DFT results

We ran WC on a (100) slab of strontium calcium bismuth sulfide (Sr2Ca2Bi2S) (space group I4/mmm) (slab thickness = 7.8 Å) and found that its vacuum work function is 2.63 eV. We ran r2SCAN50 on lead hafnium oxide (PbHf3O7) (space group P21/m) and found that its theoretical electronic band gap is 6.99 eV. We ran HSE06 on Zn substituting for Si in orthorhombic BeSiN2 (space group Pna21) (1 in 8) and found that its lattice parameter a is 5.034 Å, its cell parameter along the b axis is 5.741 Å, its c is 4.681 Å, its ⟨d⟩ from the doped site to its 4 NNs is 1.954 Å and its lattice volume change on a per-atom basis is 2.110 %. We ran HSE06 on a (101) slab of Ca-Mg-Cu compound CaMg2Cu4 (space group I4/mcm) (slab thickness = 11.1 Å) and found that its N(E) within ~0.2 eV of E_F is 0.330 states/eV per atom. We ran r2SCAN on a Co substitutional on vanadium in α-O4Sr2V (sublattice concentration 1/5) (remark: doubtful: the run may have ended in a false, metastable or unconverged electronic or spin state) and found that its N(E) within ~0.4 eV of E_F is 0.245 states/eV per atom, its DOS spin polarization near E_F is 32.59 %, its total spin magnetic moment of the cell is 5.932 Bohr magnetons and its max. atomic spin moment m_s is 2.812 Bohr magnetons. We ran PBEsol on Ru5Pt3 (space group C2/m) and found that its average volume per atom is 13.9 Å³/atom. When a (010) slab of silver cobalt fluoride (AgCoF4) (space group Cmmm) (slab thickness = 14.5 Å) is calculated with vdW-DF2 (remark: not the ground state), the theoretical electronic band gap is 0.00 eV. When a (101) slab of Y-Pt-Zn compound Y5PtZn4 (space group P4/mmm) (slab thickness = 3.5 Å) is calculated with PBEsol, the N(E) within ~0.2 eV of E_F is 1.587 states/eV per atom. We ran PET-OMat-S (machine-learned potential) on a neutral missing Ti atom in titanium nickel silicide (TiNiSi4) (space group C2/m) (36-atom supercell, referenced to the pure elements) and found that its formation enthalpy is 2.71 eV. When the Mn-Al compound MnAl3 (space group P42/mnm) is calculated with PET-OMat-S (machine-learned potential), the B_0 is 98 GPa. When I3NbSe (space group C2/c) is calculated with DD-r2SCANH, the theoretical largest energy gap near the Fermi level is 1.613 eV and the theoretical energy gap between occupied and unoccupied states is 1.613 eV. When the Ca-Ag-Cu compound Ca2AgCu2 (space group C2/c) is calculated with LDA, the N(E) within ~0.2 eV of E_F is 0.431 states/eV per atom.